* CdB2SiO6 in R-3: GGA-PBEsol wavenumber of the lowest-lying optical phonon at the Brillouin zone centre (negative if imaginary) 148.3 cm-1, orientationally averaged electronic relative permittivity εr,∞ 3.538, polarization-averaged long-wavelength refractive index 1.881, birefringence n∥ − n⊥ relative to the optic axis -0.098